Computed values

SiI2N(CH3)2* → N(CH3)2* + SiI2* on the Si/Ti-terminated C54-TiSi2(131) surface, indexed with a < b < c
functional: rev-vdW-DF2
remark: further bonds break past the saddle
N-Si bond length in the transition state (breaking bond): 3.46 Å
TS imaginary mode frequency with a frozen slab (absolute value): 28 cm-1
total net Bader charge of the adsorbed species in the TS geometry: -0.89 e
zero-point energy correction to the forward activation energy: -0.07 eV